DFT results

Ru(chd) adsorbed on Ru(10-15) precovered with 13.3 O per nm², 1.35 nm² cell, chd: 1,3-cyclohexadiene
functional: RPBE//rev-vdW-DF2
remark: the same calculation in rev-vdW-DF2 missed its lab check on clean surfaces; the layer rearranges into a higher form than its reference, and a lower one may exist; the search may have missed a lower arrangement of the layer; it binds differently on the clean surface
E_ads − E_ads(clean surface), positive if weaker: 1.43 eV